- gaseous NbF4(OiPr), name: tetrafluoro(isopropoxo)niobium: ωB97X-D3(BJ) largest F-Nb-O angle 113 degrees